Computed values

SiH3 on the Si-terminated IrSi(011) surface (axes b < a < c) with a precoverage of 8.9 Cl per nm² (1.57 nm² cell) was studied in rev-vdW-DF2, where its shortest Si–Ir bond length between adsorbate and surface equals 2.37 Å, its shortest H–Ir bond length between adsorbate and surface equals 1.67 Å and its longest silicon-hydrogen bond length in the adsorbate equals 1.90 Å.